DFT results

Si(100)-(2×1):F with one F on each dimer atom, etch step (*Ge)2SiF2 → the surface without it + SiF2(g) (SiF2 leaving; once the site has reacted with 1 F2; Ge in place of two of the site's Si neighbours), surface area of 1.18 nm² per cell; HSE06-D3(BJ)//r²SCAN+rVV10 (remark: r2SCAN+rVV10 missed its lab check on barriers; a higher saddle may lie on the way; the saddle covers only part of the step); activation energy 2.67 eV; energy barrier of the back reaction from the adsorbed products 0.27 eV; overall barrier height with desorption, max(E_j − E_i) for state j after state i 2.96 eV
hydroxylated α-cristobalite SiO2(101) with 4.9 single silanols per nm², reaction O-BCl2* + H2O + H2O → O-BCl(OH)* + HCl + H2O (co-reactant's ligand exchange; following O-H* + BCl3 → O-BCl2* + HCl; the grafted B is bonded to one O of the surface), A = 1.63 nm² per surface cell; ωB97M-V//r²SCAN+rVV10 (remark: r2SCAN+rVV10 missed its lab check on barriers); E_a from the adsorbed state 0.33 eV; ΔE‡ measured from the infinitely separated reactants -1.26 eV; reverse barrier height with respect to the products in their adsorbed state 0.12 eV; overall kinetic barrier for reaction and desorption (largest cumulative climb between any state and a later one) 1.08 eV